Calculations on Mn4Pd7Pt (P-1) with r2SCAN meta-GGA yield a main component Vzz of the EFG tensor at Pt of 8.21 ×10²¹ V/m² and a η of the EFG at Pt of 0.90.
With r2SCAN meta-GGA, we obtain for Hf4RhIr3 (I4/mmm, #139) a η of the EFG at Hf of 0.84.
Calculations on interstitial Sc in YSc5N6 (C2/m) (in the growth that favours it most) with r2SCAN with HSE06 band edges (remark: further charges may be stable) yield a formation energy ΔEf with the Fermi level at the center of the bandgap of 3.56 eV.
Calculations on BaMgF4 (Cmc2_1, #36) with r2SCAN meta-GGA yield a direction-averaged coefficient of linear thermal expansion (CLTE) at 300 K of 17.2 ×10⁻⁶ K⁻¹, an αL (full QHA, 300 K) of 18.2 ×10⁻⁶ K⁻¹, an average Gruneisen parameter at 300 K of 1.18, an isochoric temperature derivative of pressure at 300 K of 2.9 MPa/K and a zero-point lattice expansion ΔV/V of 1.01 % of volume.
Calculations on a N dopant on an O site in BaIn2O4 (P2_1/c, #14) (at (0.46, 0.6, 0.19), Wyckoff 4e, for the growth condition that minimizes the defect's E_f) with r2SCAN with HSE06 band edges yield a formation energy in the +3 charge state with the Fermi level at the valence band maximum of -1.01 eV and a formation energy in the +2 charge state with the Fermi level at the valence band maximum of 0.24 eV.
Calculations on Fe2RhPt (P4/mmm, #123) with r2SCAN meta-GGA yield a main component Vzz of the EFG tensor at Pt of 5.77 ×10²¹ V/m² and a η of the EFG at Pt of 0.00.
Calculations on AgNTe2 (Cmmm) with r2SCAN+rVV10 yield a daylight transmittance of a 10 nm film of 53 %.
Calculations on HfRhIn (P-62m) with r2SCAN meta-GGA yield a universal anisotropy index A^U of 1.9.
Calculations on a vacancy of O next to a vacancy of O in rutile TiO2 (P42/mnm) with r2SCAN meta-GGA (remark: sensitive to the host's soft mode; v_O–v_O(+4) may not be converged) yield an E_rel (lowest found at r = 4.92 Å, q = +4, zero at the nearest pair) of 0.15 eV.
With r2SCAN meta-GGA, we obtain for Ba6Sn2N (P21/c) a calculated Eg^dir of 0.32 eV and a calculated band gap with SOC of 0.26 eV.
Calculations on the 197Au Mössbauer parameters of AuAlS2 (C2/c, #15) with r2SCAN meta-GGA yield an Au quadrupole splitting of -4.30 mm/s, a main component Vzz of the EFG tensor at Au of -40.2 ×10²¹ V/m² and a η of the EFG at Au of 0.20.
Calculations on an O dopant on a Se site in rhombohedral Bi2Se3 (R-3m, #166) (crystallographic site 6c, frac. coords. [0, 0, 0.21]) with HSE06 hybrid DFT (remark: further charges may be stable) yield an ε(4+/0) − Ev of 0.04 eV and an Ec − ε(4+/0) of 0.82 eV.